MgCdZn2Se4 (I-42m), Ag substituting for Mg, 1 in 5
functional: DFT (PBEsol)
energy of substitution: 3.02 eV

Zr2Cr3Si (P63/mmc), neutral Zr vacancy, 36-atom cell
functional: hybrid DFT (HSE06)
density of electronic states g(E) within roughly 0.4 eV on either side of the Fermi level: 0.615 states/eV per atom

Cu2 Mn1 O6 Te1 (R3, rhombohedral), neutral V_Cu center (3-fold site), 40-atom supercell, elemental reference states
functional: N12
remark: doubtful: it includes the strain energy of another functional's geometry
defect formation energy: -2.50 eV

Ag1 Ca1 Cu1 Si2, (100) slab, ~8 Å thick, outermost Ag replaced by Cd
functional: hybrid DFT (HSE06)
theoretical electronic band gap: 0.00 eV

scheelite-type KTcO4 (I41/a), (001) surface, 9.4 Å film
functional: hybrid DFT (HSE06)
theoretical electronic band gap: 4.84 eV

PdZn3 (I4/mmm), (100) surface, 3.7 Å film
functional: r²SCAN+SOC
remark: doubtful: it includes the strain energy of another functional's geometry
surface energy γ: 1.38 J m⁻²

Ba2 Ca3 Sr2 (P-1, triclinic)
functional: DFT (PBEsol)
heat of formation: 0.02 eV/atom

HoB12 (holmium dodecaboride) (Fm-3m, cubic), (0 0 1) face, thickness t = 3.7 Å
functional: hybrid DFT (HSE06)
maximum site-projected spin moment: 4.007 Bohr magnetons

Ga1 Ni4 Pt4 (I4/mmm, tetragonal)
functional: DFT (PBEsol)
second-order elastic constant C13: 199.3 GPa
second-order elastic constant C33: 320.8 GPa
second-order elastic constant C44: 128.1 GPa
maximum site-projected spin moment: 0.359 Bohr magnetons
Poisson's ratio from the Hill-averaged bulk and shear moduli: 0.332
polycrystalline longitudinal sound velocity: 4.831 km/s

Al1 Ga1 N2 (R3m, rhombohedral), O_N center (next to 1 Al and 3 Ga), 1 out of 16
functional: SevenNet-0 (machine-learned potential)
energy of substitution: -1.97 eV

La3 N6 V2(1 0 1) surface (I4/mmm, tetragonal), thickness t = 7.6 Å
functional: DFT (PBEsol)
work function Φ: 3.16 eV

Bi2 Ca1 Mn2 (P21/m, monoclinic)
functional: DFT (r2SCAN)
remark: not the ground state
net magnetic moment μ: 1.52 Bohr magnetons per atom